Calculated properties

With DFT (PBEsol), we obtain for Ta occupying Si sites at the (211) twin boundary of C11b WSi2 (areal solute density 1/0.85 nm⁻²) (remark: not checked against measurements) a lowest segregation energy, referenced to a substitutional site in bulk WSi2 (negative values favour segregation) of -2.99 eV.